DFT results

crystal	space group	theory	remark	heat of formation [eV/atom]
LuSb₂O₄Cl	P4/mmm	MS0	-	-2.12
InGa₅As₆	P31m	LAK	doubtful: it includes the strain energy of another functional's geometry	-0.45
SrH₂PbO₂BrCl	Cm	LAK	doubtful: it includes the strain energy of another functional's geometry	-1.87
MgCdZn3SSe4	Cm	DFT (r2SCAN)	-	-0.96